| Compound | Space group | System | Functional | Computed Eg [eV] | experimental value |
|---|---|---|---|---|---|
| AgV5 | P2/m, monoclinic | - | DFT-PBEsol | 0.00 | - |
| 1T-platinum disulfide | - | 3 GPa | SCAN+rVV10 | 0.45 | PtS2 (P-3m1) at ambient pressure: band gap = 0.95 eV (layer-type structure) |
| BiTaNa2O6 | R3, rhombohedral | +1.6% biaxial strain in (0001), no Poisson relaxation | DFT-HSE06 | 2.44 | - |
| Pt2PdSb2 | R-3m, rhombohedral | +1% axial strain in the [1-100] direction | r²SCAN+SOC | 0.00 | - |